Co1 F4 Fe1 (Cmmm, #65), uniaxial strain ∥ [010]: -1.6% / SevenNet-0 (machine-learned potential) / atomic volume 12.5 Å³ per atom
BaTaO3 (Pm-3m) / DFT (PBE) / compression modulus 178 GPa
Hf1 Si4 Ta1 Zr2 (Pmmm, #47), pressure: 4.5 GPa / DFT (PBEsol) / largest Zr–ligand distance in the first coordination shell 3.009 angstrom / volume change -3.202 %
ilmenite TiFeO3 (R-3, #148), uniaxial strain ∥ [0001]: +2% / DFT (PBE) / D(E) averaged from about 0.2 eV below to about 0.2 eV above EF 0.418 states/eV per atom / DOS spin polarization near EF -100 % / highest spin moment of any atom 3.498 μ_B; vs experiment: unstrained TiFeO3 (R-3): ordered moment 4 μB (for Fe, approximate, neutron diffraction)